Calculated properties

## TaF⁺ + Cl + 2e⁻ channel in electron ionization of gaseous TaFCl
B2GP-PLYP-D3(BJ)//ωB97X-D3(BJ) results
remark: not checked against measurements; a ground state's spin is unsure
thermochemical reaction threshold ΔE(0 K): 12.62 eV

## the gas-phase dissociative electron attachment e⁻ + AlMe2I → AlMe2 + I⁻
ωB97M-V//ωB97X-D3(BJ) results
remark: not checked against measurements
thermochemical reaction threshold ΔE(0 K): 0.85 eV